Si-O hydrolysis step in acidic wet etching of low-k OSG (modeled by the Si(CH3)(OH)2-OSiH3 cluster) with aqueous H3O⁺, 1 further explicit water, etchant at 1 mol/L, associative path / PBE0-D3(BJ)/SMD//B3LYP-D4 (remark: this method missed its lab check; with so few waters the separated reactants lie too high, so the etchant seems too reactive) / ΔG of the reactant complex vs. separated reactants (25 °C) 15.3 kJ mol⁻¹ / ΔG‡(TS1) vs. separated reactants (Si–O formation + H transfer, 25 °C) 78.4 kJ mol⁻¹ / free energy ΔG of the reaction intermediate referenced to infinitely separated reactants (adduct, 25 °C) 79.0 kJ mol⁻¹ / ΔG(TS2, Si–O cleavage + H transfer) vs. separated reactants at 25 °C 82.4 kJ mol⁻¹ / ΔG of the product complex vs. separated reactants (25 °C) 38.4 kJ mol⁻¹
Si-doped γ-InSe (space group R3m), 2% Si on the In sublattice, 3.4×10²⁰ cm⁻³, bulk layered crystal, periodic array of neutral dopants, site beside 3 Se and 1 In (in its layer's lower half, along z), at the undoped r2SCAN+rVV10 lattice, site symmetry 3m, no spin-orbit coupling / LAK on r2SCAN+rVV10 geometries (remark: the same calculation in HSE06 missed its lab check; another form is close in energy, and other methods may prefer it) / BM shift (undoped host, RBA, same electron density n) 0.696 eV / electron optical mass (pristine host, rigid-band model, same carrier concentration) 0.321 m₀ / bare plasma energy for the same number of electrons in the rigid bands of the undoped host 1.21 eV